DFT results

formula	case	method	remark	result
nitrogen dangling bond with three Ga neighbours plus an added F atom, near the interface of SiO2 grown on the polar faces of GaN	1.1 Å into the GaN from interface 2, the N face, (000-1), of GaN against SiO2	r2SCAN	one site in one model; the site was built around H, so may be tight; a lower structure may be missing; not checked against measurements	energy released on binding a free F atom, with the defect in charge state 0 both before and after 2.07 eV; energy gain on capture of a neutral F atom from vacuum (Fermi level at the centre of the GaN gap, positive if exothermic) 2.07 eV
O-deficient site (V_O) with added F close to the a-HfO2/a-Al2O3 interface	0.9 Å into the amorphous HfO2 from interface 1	HSE06	one site in one model; not checked against measurements	energy released on binding a free F atom, with the Fermi level at the conduction-band minimum of amorphous HfO2 4.71 eV